Simulation summary

Crystal & Case & Theory & Remark & Position of the band's lowest-lying mode in the harmonic approximation [1/cm] & Harmonic wavenumber of the highest mode in the band [1/cm] \\
\hline
a-SiO$_2$ (4.1 OH/nm²) & band of the antisymmetric C-H stretch of CH3 bonded to N (mixed with the antisymmetric C-H stretch of CH3 bonded to Si; the higher in wavenumber of 2 such; 2 modes per cell) at the reacting site after the step O-H* + SiMe3(NMe2) → O-SiMe2(NMe2)* + CH4, slab model with a cell area of 1.5 nm² & r2SCAN+rVV10 & such values missed their lab check in r2SCAN+rVV10; one small patch, and a learned potential made the glass; noisy force constants; the product may have lower forms & 3104 & 3133 \\
hydrogen-terminated silicon (100)-(2×1) with one hydrogen atom at each end of every dimer & band of the bend of SiH bonded to three Si (2 modes per cell) at the reacting site after the step Si-H* + HfI4 → Si-HfI3* + HI, slab model with a cell area of 1.2 nm² & r2SCAN+rVV10 & the product may have lower forms & 607 & 617 \\
otherwise H-terminated Ge(001)-2×1 & band of the antisymmetric deformation of SiH3 bonded to Ge (4 modes per cell) at the reacting site after the step Si2H6(g) → SiH3* + SiH3* (at the two atoms of one dimer (bare Ge and bare Ge)), slab model with a cell area of 2.6 nm² & r2SCAN+rVV10 & the product may have lower forms & 935 & 941 \\
(0001)-oriented α-Al$_2$O$_3$ with a hydroxylated surface (15.3 bridging OH sites/nm²) & band of the rock of CH3 bonded to C (the higher in wavenumber of 2 such; 3 modes per cell) at the reacting site after the step O-H* + Hf(MeCp)2Me(OMe) → O-Hf(MeCp)2(OMe)* + CH4, slab model with a cell area of 1.4 nm² & r2SCAN+rVV10 & such values missed their lab check in r2SCAN+rVV10; the product may have lower forms & 1031 & 1045 \\